Simulation summary

* Fe$_{2}$CsP$_{2}$ in I4/mmm: r2SCAN+rVV10 density ρ 4.73 g/cm³, ΔE vs. competing phases -38 meV atom⁻¹, atomisation energy per atom 4.04 eV/atom, total DOS at the Fermi energy 0.38 per eV per atom
* samarium vanadate (SmVO$_{4}$) in P2$_{1}$/c: r2SCAN meta-GGA density ρ 5.67 g/cm³
* ScCuS$_{2}$ in P3m1: r2SCAN+rVV10 density ρ 4.00 g/cm³, ΔE vs. competing phases -30 meV atom⁻¹, atomisation energy per atom 5.13 eV/atom
* tetragonal barium molybdate: r2SCAN meta-GGA density ρ 4.91 g/cm³, ΔE vs. competing phases -116 meV atom⁻¹, atomisation energy per atom 5.93 eV/atom; vs experiment: density 4.975 g/cm³ (scheelite)